CMoN2Zr2 in P3m1 by PET-MAD-S 1.6 (machine-learned potential) -> elastic constant C44 145.0 GPa, Poisson's ratio (Hill average) 0.288, longitudinal speed of sound in a polycrystal 7.346 km/s, transverse speed of sound in a polycrystal 4.008 km/s, elastic Debye temperature 586.5 K